Simulation summary

When RhHfLiGe in F4̄3m is calculated with TASK, the hole effective mass (harmonic mean over directions) is 0.482 m_0.
We ran DFT (r2SCAN) on Cd₄Mg₄S₇Se in P3m1 (with the lattice vectors of Mg₄Zn₄S₇Se) and found that its hole effective mass (harmonic mean over directions) is 0.633 m_0.